Calculated properties

Q: What does MACE-MPA-0 (machine-learned potential) give for LiAsO3 in R-3c?
A: The elastic stiffness c44 is 12.33 GPa, the isotropic Poisson ratio (VRH) is 0.287, the aggregate compressional wave velocity V_P is 3.803 km s⁻¹, the S-wave velocity of the polycrystalline material is 2.077 km s⁻¹ and the Debye temperature from elastic constants is 303.8 K.

Task: estimate the PBEsol result for Be2HgCdS4 in P3m1 ([0001] axis strained uniaxially by -0.75%).
Answer: ΔE vs. the undeformed cell 0.447 meV atom⁻¹ and uniaxial stress (tension positive) -0.987 GPa

Task: estimate the LDA result for RbBiF4 in R-3m.
Answer: Debye temperature from elastic constants 260.4 K

Q: What does SCAN give for In3AlN4 in P3m1?
A: The E_f is -0.40 eV atom⁻¹.

Q: What does LDA give for TiZrMn2O6 in R3 (remark: not the ground state)?
A: The m_e* is 2.11 m₀.

Q: What does revPBE give for Al2Ga2InAs5 in I-4m2 (+3% (001) biaxial strain)?
A: The V/N is 26.6 A^3/atom.

Task: estimate the PBE result for SrNiAu2As in P4/nmm.
Answer: E_f -0.46 eV atom⁻¹

Q: What does PBE give for Hf2SrPbO6 in Pmm2 (remark: doubtful)?
A: The m_e* is 1.06 m₀.